Computed values

| formula | space group | case | method | remark | result |
|---|---|---|---|---|---|
| gaseous Ru(CO)3(N2) | - | name: tricarbonyl(dinitrogen)ruthenium | ωB97M-V without VV10//ωB97X-D3(BJ) | - | electric dipole moment 2.30 D |
| clean TiN(100) | - | reaction Ru(tmm)(CO)3 → RuC7H6O3* (in which its C bonds to the surface's N; Ru(tmm)(CO)3 = tricarbonyl(trimethylenemethane)ruthenium), 1.16 nm² surface unit cell, gas-phase pressure of 10 Pa | transition-state theory on r2SCAN+rVV10 | this method missed its lab check on sticking probabilities; the product can fall back, so it assumes a further step that takes 1 s | log₁₀ of the net reaction rate per surface site (s⁻¹) at 150 °C, side reactions ignored -2.9; log₁₀ of the net reaction rate per surface site (s⁻¹) at 250 °C, side reactions ignored -3.4; log₁₀ of the net reaction rate per surface site (s⁻¹) at 350 °C, side reactions ignored -5.3; log₁₀ of the net reaction rate per surface site (s⁻¹) at 450 °C, side reactions ignored -6.7 |
| clean Si(001)-(2×1) with a subsurface Sb atom under the reaction site | - | reaction BH3(g) → BH2* + H* (dissociative adsorption) at the two atoms of one dimer (bare Si and bare Si), cell cross-section 2.36 nm² parallel to the surface | RPBE//r2SCAN+rVV10 | r2SCAN+rVV10 missed its lab check on barriers; a barrierless path may exist | activation energy from the adsorbed state 0.09 eV; transition state energy with respect to the isolated reactants -1.37 eV; Ea,rev 0.03 eV |
| amorphous In-Ga-Zn oxide (In:Ga:Zn = 5:1:6) | - | Ga atom (neighbours O at 1.81, 1.87, 1.93 and 1.98 Å; H at 1.83 Å; nearest metal In at 3.01 Å; 1.83 Å from the defect) at an O vacancy holding one H (charge +1; as H on metal; the missing O was bonded to 1 In, 1 Ga and 2 Zn; nearest metals Ga at 1.8 Å, Zn at 2.0 Å, In at 2.1 Å, Zn at 2.7 Å and Zn at 3.0 Å) | r2SCAN | not checked against measurements; a learned potential made the glass; without the cell's charged background, about 0.2 eV higher per unit of positive charge; with the core hole its sign may differ | initial-state Ga 1s binding energy relative to the average for gallium in the defect-free film 0.37 eV; initial-state Ga 1s core-level shift (CLS) from the same atom's binding energy in the pristine structure 0.56 eV |
| hexagonal Hf1 Rh1 Sn1 | P-62c | structure optimized with r2SCAN | r2SCAN | - | (ρ₀λ)_a, constant mean free path 86.1 ×10⁻¹⁶ Ω m²; resistivity–mean free path product for transport along c, constant-λ approximation 16.9 ×10⁻¹⁶ Ω m²; ρ·λ (constant-MFP model, with ρ taken as 3/Tr σ) 36.4 ×10⁻¹⁶ Ω m² |
| gaseous BCl2(NHEt) | - | - | PBE0-D3(BJ) | - | d(B-Cl), centre to ligand 1.763 Å; d(B-N), centre to ligand 1.383 Å; intrinsic atomic orbital charge on the central B 0.23 e; net atomic charge of the central boron atom by Bader partitioning 2.13 e |
| a-SiO2 (4.1 OH/nm²) | - | MoO2Cl2 adsorbed on a full inhibitor layer of bis(dimethylamino)dimethylsilane (bound by SiMe2(NMe2)2 + H* → SiC4H12N* + C2H7N; 2.1 per nm²), cell footprint 1.45 nm² | HSE06-D3(BJ)//r2SCAN+rVV10 | not checked against measurements; one patch of a glass that a learned potential made; the slab has a lower form | energy change on adsorption of the intact molecule (negative if bound) -0.84 eV |
| SiI adsorbed on Mo/Si-terminated tetragonal MoSi2(110) | - | - | rev-vdW-DF2 | - | shortest Si_ads–Si_surf distance 2.31 Å; minimum adsorbate–surface Si–Mo distance 2.91 Å; minimum adsorbate–surface I–Mo distance 2.86 Å; d(Si–I) in the adsorbate 2.76 Å |
| the aqueous cleavage of the Si-H bond of SiH(SiH3)2-H (a cluster model of silicon) by acid hydrolysis with H3O⁺ | - | 3 further explicit waters, etchant at 1 mol/L, direct path with no adduct | B3LYP-D4/C-PCM | this method missed its lab check; probably too high, as the hydronium must stay beside the bond | Gibbs free energy at 25 °C of the upper point relative to the lower point (points taken from the ωB97M-V barrier) 146.2 kJ/mol |
| gas-phase reaction [InEt]2 → 2 InEt | - | - | a collision-limit estimate on CCSD(T)//PBE0-D3(BJ) | not checked against measurements; at the collision or kT/h limit | log10 of the upper limit to the high-pressure-limit rate constant (s⁻¹) at 200 °C 13.0; log10 of the upper limit to the high-pressure-limit rate constant (s⁻¹) at 300 °C 13.1 |
| bilayer of H-MoSTe (S-Mo-Te from the bottom) on WSe2 sliding from AbA BcB to AbA CaC stacking | - | bottom-up stacking notation, uppercase anions, strained into a commensurate 1×1 cell | HSE06-D3(BJ) on r2SCAN+rVV10 geometries | not checked against measurements | Δ(V_vac,top − V_vac,bottom) 125.7 mV; switchable out-of-plane polarization P_2D (half the absolute change in dipole per area) 0.556 pC/m |
| oxygen interstitial (O_i) in amorphous InGaZnO4 | - | at a site where it rests at charge 0 as a peroxide ion, with O bonded to Ga at 1.88 Å, Zn at 1.98 Å, and O bonded to Zn at 2.02 Å, In at 2.45 Å, Fermi level at the conduction band minimum, against ½O2 | HSE06 | a learned potential made the glass; not checked against measurements, and a related check on crystals missed; one site in one model | E_f (q = 0) 0.91 eV |
| GaN(0001), with NH2 on three in four of the top Ga atoms and NH3 on the rest | - | band of the Ga-N stretch of NH2 bonded to Ga (mixed with the torsion of NH2 bonded to Ga; motion of the slab's own bonds; 10 modes per cell), 1.0 nm² cell | r2SCAN+rVV10 | the slab has an unscreened polarization field | d_avg of the bonds involved in the stretching mode 1.920 Å; Cartesian harmonic force constant k coupling the two atoms along their bond 11.2 eV/Å²; relative contribution of the named vibration to the band 68 % |
| β-ZrF4 (100) facet | - | reaction Zr* + 4 F* + 2 HCl(g) → Zr vacancy + ZrF2Cl2(g) + 2 HF(g) at a top Zr atom (originally bonded to 6 F), simulation cell with a 1.54 nm² cross-section parallel to the surface | HSE06-D3(BJ)//r2SCAN+rVV10 | r2SCAN+rVV10 missed its lab check on which materials etch | net reaction energy per atom removed 3.39 eV |
| Si dangling bond with two Si back bonds and one O back bond near the Si(001)/SiO2 interface after H addition | - | 1.3 Å from interface 1 on the Si side | r2SCAN | one site in one model; a lower structure may be missing; the same calculation in HSE06 missed its lab check | energy released on trapping interstitial hydrogen from 7.1 Å inside the silicon (positive if bound, Fermi energy at the silicon valence band top) 2.36 eV; energy gained on trapping H from an interstitial site 7.1 Å deep in the Si with EF at Si midgap 2.74 eV; Eb (relative to H_i at 7.1 Å depth in Si, EF = EC of Si, positive if bound) 2.76 eV |
| Heusler LuCu2In | - | structure optimized with r2SCAN | r2SCAN with spin–orbit coupling + Boltzmann transport with a constant mean free path | the same calculation in r2SCAN missed its lab check; the mean Hall coefficient's sign depends on the scattering that is assumed | low-field Hall coefficient R0 at T = 295 K 0.782 ×10⁻¹⁰ m³/C |